Simulation summary

## Ru (P63/mmc, hexagonal), Al_Ru-N_i pair, supercell of 96 sites, pair distance 4.53 Å, 1 shared host neighbour, N with 6 neighbouring Ru
r2SCAN meta-GGA results
relaxation volume difference ΔΩ_rel (pair minus sum of isolated defects): -0.3 Å³
largest displacement among the host lattice atoms: 0.13 Å
Al Bader charge: 2.02 e
d_min(Al-Ru): 2.60 Å
off-centre shift of aluminum relative to its lattice site: 0.05 Å
N Bader charge: -1.08 e